DFT results

crystal & space group & system & functional & remark & result \\
\hline
silicon (Si) & - & Mn at an interstitial site ($\mathrm{Mn_{i}}$), charge +2, spin 5/2, about Td symmetry, nucleus: Si with 4 Si at 2.35 to 2.36 Å, 5.96 Å from the atom with the most spin, mean of 12 alike & r2SCAN on HSE06 geometries & - & Voronoi atomic spin population ρ 0.007 electrons \\
alpha-quartz silica & - & F incorporated on the O sublattice complexed with Mg incorporated on the Si sublattice (FO–MgSi), charge 0, spin 1/2, about C1 symmetry, nucleus: Si with 4 O at 1.59 to 1.67 Å, 1.67 Å from the atom with the most spin & PBEsol on HSE06 geometries & HSE06, which gave the structure, may spread the hole too far & Voronoi atomic spin population ρ -0.006 electrons \\
4H-silicon carbide & P6$_3$mc & N incorporated on the C sublattice complexed with a C vacancy (NC–VC), 4H polytype, charge 0, spin 1/2, on the hexagonal site of C and the quasi-cubic site of C, about Cs symmetry, nucleus: Si with 2 C at 2.01 Å and 3 Si at 2.37 to 2.63 Å, 2.63 Å from the atom with the most spin & PBEsol on HSE06 geometries & - & Voronoi atomic spin population ρ 0.119 electrons \\
monoclinic hafnium oxide & - & Ta at an interstitial site ($\mathrm{Ta_{i}}$), charge 0, spin 1/2, about C1 symmetry, nucleus: Hf with 7 O at 2.04 to 2.26 Å, 3.78 Å from the atom with the most spin & hybrid DFT (HSE06) & - & Voronoi atomic spin population ρ 0.003 electrons; integrated d spin density inside the atomic PAW sphere 0.003 electrons \\